Calculations on Zr2TiRh3 (Immm) with PET-OMat-S (machine-learned potential) yield a lowest optical phonon at the zone centre (negative if imaginary) of 82.69 cm⁻¹. Calculations on tetragonal Ir2BaBAs (I4mm) with PET-OMAD-S (machine-learned potential) yield a lowest optical phonon at the zone centre (negative if imaginary) of 78.01 cm⁻¹. Calculations on tetragonal PdMnSrAs2 (I-4m2) with r2SCAN meta-GGA yield a lowest optical phonon at the zone centre (negative if imaginary) of 61.46 cm⁻¹. Calculations on monoclinic BiCuO3 (P21/c) with GGA-PBEsol yield a lowest optical phonon at the zone centre (negative if imaginary) of 40.10 cm⁻¹. Calculations on Ni2Cu13 (P-1) with PET-OMat-S (machine-learned potential) yield a lowest optical phonon at the zone centre (negative if imaginary) of 110.4 cm⁻¹. Calculations on KInH (R-3m) with GGA-PBEsol yield a lowest optical phonon at the zone centre (negative if imaginary) of 96.13 cm⁻¹. With SevenNet-0 (machine-learned potential), we obtain for monoclinic ZnCa5O6 (C2/m) a lowest optical phonon at the zone centre (negative if imaginary) of 59.98 cm⁻¹. Calculations on tetragonal InRh2Zr2 (P4/mbm) with PET-OMat-S (machine-learned potential) yield a lowest optical phonon at the zone centre (negative if imaginary) of 55.47 cm⁻¹. Calculations on trigonal Au2NiSc3 (P-3m1) with SevenNet-0 (machine-learned potential) yield a lowest optical phonon at the zone centre (negative if imaginary) of -28.14 cm⁻¹. Calculations on trigonal MnBa3Sb2O6 (P-3m1) with r2SCAN meta-GGA yield a lowest optical phonon at the zone centre (negative if imaginary) of 90.43 cm⁻¹. With GGA-PBEsol, we obtain for TiAu3Zn2 (P4/mmm) a lowest optical phonon at the zone centre (negative if imaginary) of 51.85 cm⁻¹. With PET-OMAD-S (machine-learned potential), we obtain for CuIn2Sn2 (C2/c) a lowest optical phonon at the zone centre (negative if imaginary) of 38.69 cm⁻¹. Calculations on MgPd3P (P21/m) with PET-MAD-S 1.6 (machine-learned potential) yield a lowest optical phonon at the zone centre (negative if imaginary) of 59.45 cm⁻¹. Calculations on tetragonal ordered Ta0.2Nb0.8 (I4/m) with GGA-PBEsol yield a lowest optical phonon at the zone centre (negative if imaginary) of 123.6 cm⁻¹. Calculations on ZrAu2Ga (Fm-3m) with GGA-PBEsol yield a lowest optical phonon at the zone centre (negative if imaginary) of 86.21 cm⁻¹. Calculations on cubic SnFeRuZr (F-43m) with GGA-PBEsol yield a lowest optical phonon at the zone centre (negative if imaginary) of 195.2 cm⁻¹. Calculations on tetragonal Rh2YCa (P4/mmm) with GGA-PBEsol yield a lowest optical phonon at the zone centre (negative if imaginary) of 113.3 cm⁻¹. With DFT-LDA, we obtain for tetragonal CoSc4 (I4/m) a lowest optical phonon at the zone centre (negative if imaginary) of 81.72 cm⁻¹. With GGA-PBEsol, we obtain for In4PAs3 (R-3m) a lowest optical phonon at the zone centre (negative if imaginary) of 54.30 cm⁻¹. Calculations on monoclinic SnCd2O4 (C2/m) with GGA-PBEsol yield a lowest optical phonon at the zone centre (negative if imaginary) of 72.86 cm⁻¹. With PET-OMat-S (machine-learned potential), we obtain for orthorhombic ZnCaBaP2 (Cmc21) a lowest optical phonon at the zone centre (negative if imaginary) of 67.18 cm⁻¹. Calculations on hexagonal YHBrI (P63mc) with PET-OMat-S+D3(BJ) (machine-learned potential) yield a lowest optical phonon at the zone centre (negative if imaginary) of 18.85 cm⁻¹. With PET-OMat-S+D3(BJ) (machine-learned potential), we obtain for orthorhombic PtNaCsAs2 (Cmcm) (remark: doubtful: it relaxed to a cell whose proportions differ from the given one's by over 8%) a lowest optical phonon at the zone centre (negative if imaginary) of 60.21 cm⁻¹. Calculations on orthorhombic Zn5VHf6 (Cmmm) with r2SCAN meta-GGA (remark: doubtful) yield a lowest optical phonon at the zone centre (negative if imaginary) of 52.69 cm⁻¹. With GGA-PBEsol, we obtain for orthorhombic In5Hf6Sb (Cmmm) a lowest optical phonon at the zone centre (negative if imaginary) of 63.86 cm⁻¹. Calculations on hexagonal Al3PtY3Si2 (P-62m) with PET-OMAD-S (machine-learned potential) yield a lowest optical phonon at the zone centre (negative if imaginary) of 105.6 cm⁻¹. Calculations on monoclinic Na3Fr2Br5 (C2/m) with GGA-PBEsol yield a lowest optical phonon at the zone centre (negative if imaginary) of 33.67 cm⁻¹. With PET-MAD-S 1.6 (machine-learned potential), we obtain for hexagonal PdTi2N (P63/mmc) a lowest optical phonon at the zone centre (negative if imaginary) of 59.68 cm⁻¹. Calculations on hexagonal Zr2BTe (P63/mmc) with PET-MAD-S 1.6 (machine-learned potential) yield a lowest optical phonon at the zone centre (negative if imaginary) of 88.38 cm⁻¹. Calculations on cubic SnPdS (P213) with GGA-PBEsol yield a lowest optical phonon at the zone centre (negative if imaginary) of 81.26 cm⁻¹. Calculations on orthorhombic In2Pd3Sb (Cmcm) with GGA-PBEsol yield a lowest optical phonon at the zone centre (negative if imaginary) of 63.72 cm⁻¹. With GGA-PBEsol, we obtain for hexagonal Ga5IrSc3 (P-62m) a lowest optical phonon at the zone centre (negative if imaginary) of 102.6 cm⁻¹.